DFT-r2SCAN run on Zr3GeP (space group Cmcm) finished: bulk modulus = 124 GPa
SevenNet-l3i5 (machine-learned potential) run on Hf2Mo (space group C2/m) (remark: doubtful: it relaxed to a cell whose proportions differ from the given one's by over 8%) finished: bulk modulus = 141 GPa
DFT-HSE06 run on vacancy-ordered double perovskite Rb2SeBr6 (space group Fm-3m) finished: bulk modulus = 10 GPa
PET-OMat-S (machine-learned potential) run on AlTi2BiO6 (space group I4mm) finished: bulk modulus = 102 GPa
DFT-PBEsol run on NiPt5Zn4 (space group P4/mmm) finished: bulk modulus = 211 GPa
MACE-MPA-0 (machine-learned potential) run on CdZn3S4 (space group P-4m2) finished: bulk modulus = 65 GPa
PET-OMat-S (machine-learned potential) run on TaPd3 (space group Pmmn) finished: bulk modulus = 209 GPa
PET-OMat-S (machine-learned potential) run on PtPd6Hg (space group P4/mmm) finished: bulk modulus = 158 GPa
PET-MAD-S 1.6 (machine-learned potential) run on BaSrGa2 (space group C2) finished: bulk modulus = 23 GPa
DFT (LDA) run on ScMnGa (space group P4/nmm) finished: bulk modulus = 98 GPa
SevenNet-0 (machine-learned potential) run on cubic SiP2 finished: bulk modulus = 89 GPa; vs experiment: SiP2 (phase not stated): bulk modulus = 128.4 GPa (298 K)
BEEF-vdW run on In2PbC (space group P63/mmc) finished: bulk modulus = 48 GPa
MACE-MPA-0 (machine-learned potential) run on LaCdGa2Al4 (space group P4/mmm) (remark: doubtful: it relaxed to a cell whose proportions differ from the given one's by over 8%) finished: bulk modulus = 69 GPa
SevenNet-l3i5 (machine-learned potential) run on Y3PdZn2Al3 (space group P-62m) finished: bulk modulus = 78 GPa
rVV10 run on B2 UBi finished: bulk modulus = 69 GPa
DFT-PBEsol run on bridgmanite (MgSiO3) (space group Pnma) finished: bulk modulus = 244 GPa; vs experiment: bulk modulus = 266 GPa (perovskite, 300 K)
PET-OMat-S (machine-learned potential) run on Cr3Rh13 (space group Amm2) finished: bulk modulus = 206 GPa
EAM (force field) run on Ag3Cu4 (space group I4/mmm) (remark: doubtful: it relaxed to a cell whose proportions differ from the given one's by over 8%) finished: bulk modulus = 128 GPa
DFT-r2SCAN run on Mg2Ir3Ga (space group R-3m) finished: bulk modulus = 178 GPa
EAM (force field) run on Ti3Fe2Pt (space group P4/mmm) (remark: doubtful: it relaxed to a cell whose proportions differ from the given one's by over 8%) finished: bulk modulus = 142 GPa
MEAM (force field) run on MnFe5Ni2 (space group P42/mmc) finished: bulk modulus = 166 GPa
MACE-MPA-0 (machine-learned potential) run on Pb3CGe2 (space group P-4m2) finished: bulk modulus = 45 GPa
DFT-PBEsol run on Bi3O4Cl (space group P4/mmm), using the Bi3O4Br cell parameters finished: bulk modulus = 57 GPa
EAM (force field) run on TiTa2Mo (space group P42/mmc) finished: bulk modulus = 175 GPa
PET-OMat-S (machine-learned potential) run on CsRbOsCl4Br2 (space group I-4m2) finished: bulk modulus = 9 GPa
DFT-PBEsol run on Cd3SbCl3 (space group Pm-3m) finished: bulk modulus = 52 GPa
DFT-PBEsol run on KBaAs (space group P-62m) finished: bulk modulus = 27 GPa
DFT-PBEsol run on Ag2AuIn4 (space group C2/m) finished: bulk modulus = 57 GPa
SevenNet-0+D3(BJ) (machine-learned potential) run on ZnIn2Se4 (space group R3m) finished: bulk modulus = 38 GPa
EAM (force field) run on FeCoPd4Pt10 (space group C2/m) finished: bulk modulus = 237 GPa
EAM (force field) run on TiPtAu7 (space group Imm2) (remark: doubtful: it relaxed to a cell whose proportions differ from the given one's by over 8%) finished: bulk modulus = 154 GPa
DFT-PBEsol run on Ag3TeO3F3 (space group R3) finished: bulk modulus = 48 GPa